Sr2SbNbO6 (P4/mmm)
functional: SevenNet-0 (machine-learned potential)
lowest ω_opt(Γ) (< 0 if imaginary): -66.57 1/cm

Co2 Fe1 Mn1 Ni4 (Pmm2, No. 25)
functional: PET-OMat-S (machine-learned potential)
volume per atom: 11.1 Å³/atom

NbTi5C2N2 (C2), +2% biaxial strain in the (001) plane
functional: DFT-PBEsol
volume per atom: 11.8 Å³/atom

ordered AuCl0.6Br0.4 (Immm, No. 71)
functional: DFT-PBEsol
enthalpy of formation: 0.14 eV per atom

C1 Ge3 (P2_1/m, No. 11)
functional: DFT-r2SCAN
DOS near E_F (about ±0.2 eV): 0.154 states/eV per atom

ordered Ge0.5Si0.5O2 (P6_3, No. 173), +1.5% uniaxial strain along [0001]
functional: DFT-PBEsol
average Poisson strain: -0.553 %

Al1 Au1 F4 (Cmmm, No. 65)
functional: DFT (LDA)
remark: doubtful
reciprocal of the direction-averaged inverse hole effective mass: 1.775 m_0

2H-tin disulfide (P-3m1, No. 164), -1.6% biaxial strain in the (0001) plane
functional: DFT-HSE06
calculated VBM–CBM gap: 2.10 eV
experiment: unstrained SnS2 (hexagonal, P-3m1): band gap = 2.3 eV

Al1 As1 Ga1 N1 (P1, No. 1), Cm order with 67% unlike pairs
functional: r2SCAN+rVV10
DOS near E_F (about ±0.4 eV): 0.103 states/eV per atom

aluminum oxychloride (AlOCl), two-dimensional (2D) nanosheet
functional: HSEsol
calculated VBM–CBM gap: 7.39 eV

C4 Nb1 Ta2 Ti1 (C2/m, No. 12), +2% uniaxial strain along [100]
functional: DFT-PBEsol
DOS near E_F (about ±0.2 eV): 0.321 states/eV per atom
strain energy E_s: 6.202 meV per atom
axial stress under uniaxial loading (tensile positive): 9.437 GPa

Co1 Fe2 Ni1 (Pmmm, No. 47)
functional: DFT-PBEsol
enthalpy of formation: 0.01 eV per atom